Calculated properties

## FeSbSe (#14), temp. 300 K
DFT-r2SCAN results
phonon frequency below which 50% of the heat is carried for a grain size of 100 nm: 88 1/cm
phonon frequency below which 90% of the heat is carried for a grain size of 100 nm: 172 1/cm

## Sr2Cu3O4Br2 (I4/mmm), at 600 K
DFT-r2SCAN results
phonon frequency below which 50% of the heat is carried for a grain size of 100 nm: 79 1/cm
phonon frequency below which 90% of the heat is carried for a grain size of 100 nm: 300 1/cm

## ZnRh2O4 (Fd-3m), at 600 K
DFT-r2SCAN results
phonon frequency below which 50% of the heat is carried for a grain size of 100 nm: 105 1/cm
phonon frequency below which 90% of the heat is carried for a grain size of 100 nm: 247 1/cm

## Sr3Ga3NbSi2O14 (P321), at 600 K
DFT-r2SCAN results
phonon frequency below which 50% of the heat is carried for a grain size of 100 nm: 61 1/cm
phonon frequency below which 90% of the heat is carried for a grain size of 100 nm: 336 1/cm

## Ag2CdP2S6 (C2/c), at 300 K
r2SCAN+rVV10 results
phonon frequency below which 50% of the heat is carried for a grain size of 100 nm: 36 1/cm
phonon frequency below which 90% of the heat is carried for a grain size of 100 nm: 144 1/cm

## MnZrSe3 (manganese zirconium selenide) (#12), temp. 300 K
DFT-r2SCAN results
phonon frequency below which 50% of the heat is carried for a grain size of 100 nm: 40 1/cm
phonon frequency below which 90% of the heat is carried for a grain size of 100 nm: 119 1/cm

## Mg3Ta6O11 (magnesium tantalum oxide) (#164), temp. 300 K
DFT-r2SCAN results
phonon frequency below which 50% of the heat is carried for a grain size of 100 nm: 80 1/cm
phonon frequency below which 90% of the heat is carried for a grain size of 100 nm: 229 1/cm

## Ca3Cu2O4Br2 (#139), temp. 600 K
r2SCAN+rVV10 results
phonon frequency below which 50% of the heat is carried for a grain size of 100 nm: 120 1/cm
phonon frequency below which 90% of the heat is carried for a grain size of 100 nm: 485 1/cm

## GdCuO2 (gadolinium copper oxide) (#166), temp. 600 K
DFT-r2SCAN results
phonon frequency below which 50% of the heat is carried for a grain size of 100 nm: 58 1/cm
phonon frequency below which 90% of the heat is carried for a grain size of 100 nm: 153 1/cm

## BaSrMgAs2 (barium strontium magnesium arsenide) (#36), temp. 600 K
r2SCAN+rVV10 results
phonon frequency below which 50% of the heat is carried for a grain size of 100 nm: 46 1/cm
phonon frequency below which 90% of the heat is carried for a grain size of 100 nm: 105 1/cm

## Sr4ZrN4 (strontium zirconium nitride) (#2), temp. 300 K
DFT-r2SCAN results
phonon frequency below which 50% of the heat is carried for a grain size of 100 nm: 60 1/cm
phonon frequency below which 90% of the heat is carried for a grain size of 100 nm: 175 1/cm

## CaMnGeO4 (#62), temp. 300 K
r2SCAN+U results
phonon frequency below which 50% of the heat is carried for a grain size of 100 nm: 74 1/cm
phonon frequency below which 90% of the heat is carried for a grain size of 100 nm: 185 1/cm